DFT results

Within r2SCAN+rVV10, K2V2Mo2SiO12 (space group P212121) is found to have a volume of 13.6 Å³/atom.